{"formula": "rhombohedral Ba2HSb", "sg": "R-3m, No. 166", "xc": "r2SCAN+rVV10", "rigidity modulus [GPa]": 11, "E [GPa]": 29}
{"formula": "trigonal Ge3Ti4V", "sg": "P-31m, No. 162", "xc": "DFT (r2SCAN)", "rigidity modulus [GPa]": 86, "E [GPa]": 215}
{"formula": "orthorhombic GeIrSc", "sg": "Pnma, No. 62", "xc": "DFT (r2SCAN)", "rigidity modulus [GPa]": 78, "E [GPa]": 202}
{"formula": "Y4Te2Se", "sg": "R-3m", "xc": "DFT (r2SCAN)", "rigidity modulus [GPa]": 32, "E [GPa]": 81}
{"formula": "tetragonal GeScV", "sg": "I4/mmm, No. 139", "xc": "r2SCAN+rVV10", "rigidity modulus [GPa]": 57, "E [GPa]": 143}
{"formula": "cubic B3Ca4N6Na", "sg": "Im-3m, No. 229", "xc": "DFT (r2SCAN)", "rigidity modulus [GPa]": 51, "E [GPa]": 130}
{"formula": "monoclinic Cs2GeSe3", "sg": "C2/m, No. 12", "xc": "r2SCAN+rVV10", "rigidity modulus [GPa]": 7, "E [GPa]": 17}
{"formula": "orthorhombic MnPt2Si", "sg": "Cmcm, No. 63", "xc": "DFT (r2SCAN)", "rigidity modulus [GPa]": 65, "E [GPa]": 175}
{"formula": "hexagonal CuScSi", "sg": "P-62m, No. 189", "xc": "DFT (r2SCAN)", "rigidity modulus [GPa]": 84, "E [GPa]": 204}
{"formula": "Li2ZnW2O8", "sg": "P-1", "xc": "r2SCAN+U", "rigidity modulus [GPa]": 57, "E [GPa]": 148}
{"formula": "tetragonal AgAlV", "sg": "P4/nmm, No. 129", "xc": "DFT-PBEsol", "rigidity modulus [GPa]": 67, "E [GPa]": 173}
{"formula": "triclinic Ni16O48Si15Zr", "sg": "P1, No. 1", "xc": "r2SCAN+U", "rigidity modulus [GPa]": 61, "E [GPa]": 156}
{"formula": "hexagonal B6Nb2Sc", "sg": "P6/mmm, No. 191", "xc": "r2SCAN+rVV10", "rigidity modulus [GPa]": 239, "E [GPa]": 553}
{"formula": "alpha-ThSi2-type calcium disilicide", "xc": "DFT (r2SCAN)", "rigidity modulus [GPa]": 44, "E [GPa]": 108}
{"formula": "orthorhombic HfN2Ti2", "sg": "Immm, No. 71", "xc": "DFT (r2SCAN)", "rigidity modulus [GPa]": 141, "E [GPa]": 347}
{"formula": "orthorhombic CS2Sc4", "sg": "Cmmm, No. 65", "xc": "r2SCAN+rVV10", "rigidity modulus [GPa]": 67, "E [GPa]": 162}
{"formula": "Zr5Ga3", "sg": "P63/mcm", "xc": "r2SCAN+rVV10", "rigidity modulus [GPa]": 74, "E [GPa]": 182}
{"formula": "MgPdAl", "sg": "P63/mmc", "xc": "DFT (r2SCAN)", "rigidity modulus [GPa]": 42, "E [GPa]": 111}
{"formula": "SrAg9Zn2", "sg": "I41/amd", "xc": "DFT-PBEsol", "rigidity modulus [GPa]": 27, "E [GPa]": 73}
{"formula": "cubic Ba2O6TeZn", "sg": "Fm-3m, No. 225", "xc": "r2SCAN+rVV10", "rigidity modulus [GPa]": 65, "E [GPa]": 169}
{"formula": "monoclinic AuGe2Sr2", "sg": "C2/m, No. 12", "xc": "DFT (r2SCAN)", "rigidity modulus [GPa]": 29, "E [GPa]": 73}
{"formula": "NaErP2S6", "sg": "P-1", "xc": "r2SCAN+rVV10", "rigidity modulus [GPa]": 19, "E [GPa]": 48}
{"formula": "hexagonal LaPtSn", "sg": "P-62m, No. 189", "xc": "r2SCAN+rVV10", "rigidity modulus [GPa]": 50, "E [GPa]": 128}
{"formula": "triclinic Bi7NbO28Si8", "sg": "P1, No. 1", "xc": "DFT (r2SCAN)", "rigidity modulus [GPa]": 46, "E [GPa]": 118}